Within r2SCAN+D4, 1T-titanium(IV) selenide in P-3m1 is found to have an incompressibility of 34 GPa. Within r2SCAN+rVV10, Hf1 N3 Zr2 in P-3m1 is found to have a density of 9.42 g/cm^3, an energy relative to the most stable decomposition products of 39 meV/atom, an E<sub>coh</sub> of 7.52 eV/atom and an electronic DOS g(E<sub>F</sub>) of 0.31 per eV per atom. Ti2VMo2 in R-3m was studied in DFT-PBEsol, where its shear elastic modulus equals 52 GPa and its Young's modulus (Y) equals 142 GPa. cobalt triantimonide skutterudite was studied in the study of doping limits (r2SCAN, against HSE06's band edges), where its n-type Fermi-level pinning position below the conduction band edge equals -0.663 eV and its lowest Fermi level attainable by p-type doping, referenced to the VBM equals -0.68 eV.